DFT results

r²SCAN+rVV10 run on amorphous HfO2 with 6.7 OH/nm², reaction O-H* + SiMe2(C2H4CF3)(NMe2) → O-SiMe2(C2H4CF3)* + HNMe2 (SiMe2(C2H4CF3)(NMe2) = (dimethylamino)dimethyl(3,3,3-trifluoropropyl)silane), simulation cell cross-section 1.19 nm² (remark: not checked against measurements; one patch of a glass that a learned potential made) finished: reaction energy (from the separated reactants to the separated products) = -1.41 eV
transition-state theory on optB88-vdW//r²SCAN+rVV10 run on clean (100) surface of TiN, MoCl5 adsorbed on a full inhibitor layer of benzoic acid (bound by PhCOOH → C7H5O2* + ½ H2; 5.6 per nm²), at a gas pressure of 10 Pa, in a 1.78 nm² simulation cell (remark: not checked against measurements; each molecule is taken to wait as the bound ion; the adsorbed precursor is ionized, so this holds only at about one per cell; with estimated vibrations) finished: log10 of the equilibrium fractional coverage by the intact molecule, ignoring reactions (400 °C) = -0.1